Simulation summary

HfCuLiS₃ [Cmc2₁] | r2SCAN, averaged at 300 K | average hole effective mass 1.21 m0
MoZnO₂Br₄ [C2] | r2SCAN+D4, averaged at 300 K | average hole effective mass 1.87 m0
magnesium orthogermanate [Imma] | r2SCAN, averaged at 300 K | average hole effective mass 4.06 m0
GeP2S [Pmn21] | r2SCAN+rVV10, averaged at 300 K | average hole effective mass 0.61 m0
NaGeP [R3m] | PBE, averaged at 300 K | average hole effective mass 0.45 m0
Bi₂Mn₂Ca [P-3m1] | r2SCAN+rVV10, averaged at 300 K | average hole effective mass 0.39 m0
AgRb₂SbCl₆ [I4/m] | r2SCAN+rVV10, averaged at 300 K | average hole effective mass 0.51 m0
Pb2MgTeO6 [R-3] | r2SCAN, averaged at 300 K | average hole effective mass 1.44 m0